First-principles data

La5Ni2Al3 (Cmcm), (100) surface, no spin by DFT-r2SCAN => surface energy 0.97 J/m²
trigonal Rh₅Te₈(0001) surface (P-3m1) by r2SCAN+rVV10 => surface energy 0.58 J/m²
La3Tl (Pm-3m), (110) surface by DFT-r2SCAN => surface energy 0.93 J/m²
cubic CuPd₅Se₈(310) surface (F-43m) by DFT-r2SCAN => surface energy 0.57 J/m²
orthorhombic Pb₂₃HgO₂₄(102) surface (Amm2) by r2SCAN+rVV10 => surface energy 0.38 J/m²
tetragonal RbNa₂SbSe₄(101) surface (I-42m) by DFT-r2SCAN => surface energy 0.27 J/m²
trigonal SrCu₂GeS₄(11-20) surface (P3₂21) by r2SCAN+rVV10 (remark: may be polar) => surface energy 0.78 J/m²
orthorhombic Mg₇CdTa₁₆O₄₈(100) surface (Fmmm) by DFT-r2SCAN => surface energy 1.22 J/m²
orthorhombic MoAlGe(100) surface (F222) by DFT-r2SCAN => surface energy 2.18 J/m²
Sr2(CN2)F2 (P-3m1), (01-11) surface by r2SCAN+rVV10 => surface energy 0.50 J/m²
tetragonal Zr₂WSi₂(201) surface (P4/mbm) by DFT-r2SCAN => surface energy 2.24 J/m²
Ti3SnC2 MAX phase (P63/mmc), (0001) surface by DFT-r2SCAN => surface energy 1.79 J/m²
monoclinic SrLaZnRuO₆(10-2) surface (Pc) by DFT-r2SCAN (remark: may be polar) => surface energy 1.30 J/m²
Rb2SiAs2 (Ibam), (010) surface by DFT-r2SCAN => surface energy 0.18 J/m²
Zr2O (Pbcn), (111) surface by DFT-r2SCAN => surface energy 1.99 J/m²
tetragonal GaAlP₂(001) surface (P-4m2) by DFT-r2SCAN => surface energy 1.21 J/m²
monoclinic Ti₄TaMo(310) surface (C2/m) by DFT-r2SCAN => surface energy 2.16 J/m²
tetragonal NbCuSi(111) surface (P4/nmm) by DFT-r2SCAN => surface energy 1.95 J/m²
BiScO4 (I41md), (310) surface by r2SCAN+rVV10 (remark: may be polar) => surface energy 1.41 J/m²
CrAu4 (I4/m), (301) surface by r2SCAN+rVV10 => surface energy 1.54 J/m²
ScRhSi2 (Pnma), (211) surface by DFT-r2SCAN => surface energy 1.63 J/m²
Sb3Se4 (R-3m), (0001) surface by r2SCAN+rVV10 => surface energy 0.16 J/m²
Bi2TeS5 (Pmmn), (001) surface by r2SCAN+rVV10 (remark: perhaps lowered by a distortion) => surface energy 0.28 J/m²
monoclinic Ag₃BiSe₄(001) surface (C2/m) by r2SCAN+rVV10 => surface energy 0.60 J/m²